When a single Au adatom on a suspended As monolayer with the buckled hexagonal structure is calculated with dielectric-dependent range-separated hybrid r2SCAN, the q at E_F = E_VBM + E_g/2 is 0.00 e, the highest thermodynamically stable charge state is 1 e and the lowest accessible stable charge state q is -1 e.

We ran RPBE//rev-vdW-DF2 on the reaction cyclo[C(CH(CH2)2)CCHC(CH3)(O)CCH]* + O* → cyclo[C(CH(CH)(CH2))CCHC(CH3)(O)CCH]* + OH* on Ru(10-15) and found that its activation energy relative to the separately adsorbed reactants is 1.68 eV.

When the gas-phase dissociative electron attachment e⁻ + MoO(Me-amd)2 → MoO(Me-amd) + Me-amd⁻ (Me-amd: N,N'-dimethylacetamidinato) is calculated with B2GP-PLYP-D3(BJ)//ωB97X-D3(BJ) (remark: not checked against measurements), the thermochemical threshold at 0 K is 3.17 eV.

We ran HSE06-D3(BJ)//r2SCAN+rVV10 on the reaction O-H* + Zr(NMe2)4 → O-Zr(NMe2)3* + HNMe2 (Zr(NMe2)4 = tetrakis(dimethylamido)zirconium) at a full inhibitor layer of acetic acid (bound by AcOH + OH* → C2H3O2* + H2O; 4.5 per nm²), less one molecule per cell, on hydroxylated m-ZrO₂(-111) with 4.5 × 10¹⁴ bridging OH/cm² (1.33 nm² cell) (remark: not checked against measurements) and found that its ΔE_rxn (separated reactants → adsorbed products) is -1.65 eV and its energy of the separated products relative to the separated reactants is -2.09 eV.

When the initial uptake of tetraisopropoxohafnium after the inhibitor (dimethylamino)trimethylsilane (100 Pa; a full layer wherever it stays) on bare W(110) versus amorphous Si₃N₄ with 4.3 NH₂ and 4.3 NH per nm² (precursor at 10 Pa) is calculated with transition-state theory on optB88-vdW//r2SCAN+rVV10 (no better than guessing on published processes) (remark: r2SCAN+rVV10 missed its lab check on sticking probabilities; first steps on ideal surfaces, not a film's selectivity; one patch of a glass that a learned potential made; the slab has a lower form; this approach missed its lab check on selectivity; uptake on W(110) may be too high), the log10 of the ratio of the uptake rate on W(110) to that on Si₃N₄ at 150 °C is -12.9, the log10 of the ratio of the uptake rate on W(110) to that on Si₃N₄ at 250 °C is -12.4 and the log10 of the ratio of the uptake rate on W(110) to that on Si₃N₄ at 350 °C is -11.8.

When CH₃CH₂C* dissociation into CH₃CHC* and H* on the Si-terminated C49-TiSi₂(021) surface (a < c < b) is calculated with rev-vdW-DF2 (remark: not checked against measurements), the surface reaction energy ΔE, each adsorbate in its own cell is 0.31 eV.

When the point defect Mo(In) in zinc-blende InP is calculated with r2SCAN+rVV10 with HSE06 band edges, the maximum stable charge state, q_max is 1 e.

When a Ga atom (bonded to 4 O; 3.88 Å from the defect) at interstitial H (charge +1; as a hydroxyl; nearest metals In at 2.5 Å, Zn at 2.5 Å, Zn at 2.5 Å, Ga at 2.9 Å and In at 3.2 Å) in a-In–Ga–Zn–O with cation ratio In:Ga:Zn = 1:1:2 is calculated with HSE06 on r2SCAN geometries (remark: such values missed their lab check; a learned potential made the glass), the ⁷¹Ga quadrupolar coupling constant C_Q is -15.7 MHz.